Calculated properties

DFT (r2SCAN) gives Mo3Cr3Ge2 (Pmm2) an average volume per atom of 14.1 A^3/atom. DFT (r2SCAN) gives CrCoPt2 (P4/mmm, #123) a DOS at E_F with SOC of 0.60 per eV per atom and an atomization energy per atom with SOC of 4.87 eV/atom. DFT (r2SCAN) gives the 155Gd nuclear gamma resonance (NGR) spectrum of RbGd2CuS4 (Cmcm, #63) an isomer shift δ at the Gd site referred to a source embedded in SmPd3 of 0.55 mm/s, an eQV_zz(Gd) of 1.07 mm/s, an electric field gradient V_zz at Gd of 2.43 ×10²¹ V/m² and a η of the EFG at Gd of 0.02. DFT (r2SCAN) predicts that BaAuSn2 (Cmcm) has a 400–700 nm absorption cross section per volume of a sphere in water in the small-particle limit of 12 μm²/μm³ and a 700–1350 nm absorption cross section per volume of a sphere in water in the small-particle limit of 6.1 μm²/μm³.